Computed values

According to r²SCAN+rVV10, the (11-20) surface of AlAsIn₂Sb₂ in P3m1 (6.6 Å thick) has an EA of 4.64 eV.
At the PBE level, the (10-10) surface of CaMgS₂ in R-3m (5.6 Å thick) shows an EA of 2.55 eV.
According to HSE06@PBE, a 2D slab of ordered In₀.₅Ga₀.₅Se₀.₅Te₀.₅ in R3m (1 ML) (remark: doubtful) has an EA of 4.16 eV.
At the rev-vdW-DF2 level, a 2D slab of beta-ClNZr (layer count 2) shows an EA of 4.94 eV.